Crystal, Case, Method, Remark, Result
"free-standing HfO2 slab (parent phase: polar orthorhombic Pca21, orientation: (011), cation layers: 8)", "polar axis c, with 1 × (O replaced by 2 Cl) on each face per 37 Å² cell", one-shot HSE06 on r²SCAN+rVV10 orbitals and geometries, not checked against measurements; it may have no barrier to the lower form; only metastable; the k-mesh can miss a band edge, ionization potential of the positively poled surface 7.63 eV; ionisation energy I of the surface with negative bound charge 9.01 eV; electron affinity E_vac − EC on the side with positive bound polarization charge 3.29 eV; electron affinity (EA) on the face with negative polarisation charge 4.68 eV; computed band gap (counting any surface states) 4.34 eV
unsupported (100) nanosheet comprising 6 cationic layers of m-Hf0.5Zr0.5O2 (P21/c), "Hf and Zr in alternate planes, bare", HSE06 on r²SCAN+rVV10 geometries, not checked against measurements; the k-mesh can miss a band edge, IP (average of both sides) 8.25 eV; mean electron affinity of the two faces 3.20 eV; computed band gap (counting any surface states) 5.05 eV
unsupported (110) nanosheet comprising 6 cationic layers of t-ZrO2 (P42/nmc), "indexed on a 3.6 × 3.6 × 5.2 Å cell, with 2 HF taken up on each face per 26 Å² cell", one-shot HSE06 on r²SCAN+rVV10 orbitals and geometries, this method missed its lab check; sensitive to the arrangement of H; the k-mesh can miss a band edge, IE from the bulk valence band edge (two-face mean) 8.30 eV